{"formula": "LaCo9Si4", "sg": "I4/mcm", "xc": "r2SCAN meta-GGA", "net magnetization [T]": 0.68, "P(E_F) [%]": 45}
{"formula": "CrWY2Si2C", "sg": "Cm, no. 8", "xc": "r2SCAN meta-GGA", "net magnetization [T]": 0.067, "P(E_F) [%]": -16}
{"formula": "Tl2Cs5Br12", "sg": "P-1, no. 2", "xc": "r2SCAN+rVV10", "net magnetization [T]": 0.015}
{"formula": "In2Y5Te2", "sg": "Cmce, no. 64", "xc": "r2SCAN+rVV10", "net magnetization [T]": 0.14, "P(E_F) [%]": 92}
{"formula": "NiAu2(CN)8·8H2O", "sg": "P-1", "xc": "r2SCAN+rVV10", "net magnetization [T]": 0.046}
{"formula": "WTl2F7", "sg": "Cc, no. 9", "xc": "r2SCAN+U", "net magnetization [T]": 0.069}
{"formula": "K2NpBr6", "sg": "P-31m", "xc": "r2SCAN+rVV10", "net magnetization [T]": 0.10}
{"formula": "Ce4PaS10", "sg": "I4/m", "xc": "r2SCAN meta-GGA", "net magnetization [T]": 0.033, "P(E_F) [%]": 100}